1. tetragonal Ag<sub>2</sub>Pd<sub>9</sub>V [P4/mmm]: r2SCAN meta-GGA magnetic moment 0.00 μB per atom
2. monoclinic C<sub>4</sub>H<sub>12</sub>Cl<sub>4</sub>S<sub>2</sub>Sn [P2<sub>1</sub>/c]: r2SCAN+rVV10 formation energy -0.44 eV per atom
3. Ca3PdGe3 [Cmcm]: r2SCAN meta-GGA permittivity at 633 nm (ε1) 2.4, permittivity at 633 nm (ε2) 15
4. BaAu2SnTe4 [I222]: r2SCAN+rVV10 bulk over shear modulus 2.53, longitudinal sound speed 2.39 km/s, transverse sound speed 1.22 km/s, mean sound speed 1.36 km/s, Debye temperature 125 K, minimum lattice thermal conductivity 0.25 W/(m K)
5. tetragonal GaMnV<sub>4</sub> [P4/mmm]: r2SCAN meta-GGA resistivity times mean free path along worst axis 39.2 ×10⁻¹⁶ Ω m²
6. tetragonal AsSY [I4/mmm]: r2SCAN meta-GGA field gradient Vzz (Y) 2.15 ×10²¹ V/m², field gradient's asymmetry (Y) 0.00, field gradient Vzz (As) -31.4 ×10²¹ V/m², field gradient's asymmetry (As) 0.11, quadrupole coupling size (As) 236 MHz, highest NQR line (As) 118 MHz
7. monoclinic AgBa<sub>6</sub>Pt<sub>3</sub> [P2<sub>1</sub>/m]: r2SCAN meta-GGA mean Bader basin volume (Ba) 33.8 Å³, mean Bader basin volume (Pt) 44.4 Å³, mean Bader basin volume (Ag) 47.7 Å³
8. monoclinic C<sub>14</sub>H<sub>11</sub>ClN<sub>2</sub>O<sub>4</sub>S [P2<sub>1</sub>]: r2SCAN+rVV10 energy above hull 264 meV/atom, cohesive energy 5.07 eV/atom, density 1.69 g/cm³
9. trigonal AgF<sub>6</sub>NaTc [P-31c]: r2SCAN meta-GGA distance to the next valence band of its spin 0.00 eV
10. trigonal Br<sub>6</sub>CsLiU [P-31c]: r2SCAN+U mean Bader charge (Cs) 0.89 e, mean Bader charge (Li) 0.92 e, mean Bader charge (U) 2.28 e, mean Bader charge (Br) -0.68 e
11. Eu5Pb3 [I4/mcm]: r2SCAN meta-GGA resistivity times mean free path along worst axis 107 ×10⁻¹⁶ Ω m²
12. CsAg2P2Se6 [P-1]: r2SCAN+rVV10 formation energy -0.36 eV per atom